DFT results

When BeCu$_{2}$GeTe$_{2}$Se$_{2}$ (space group C2) is calculated with r2SCAN+D3(BJ), the enthalpy of mixing ΔH$_{mix}$ from the I$\bar{4}$ end members BeCu$_{2}$GeTe$_{4}$ and BeCu$_{2}$GeSe$_{4}$ is 25.51 meV atom⁻¹.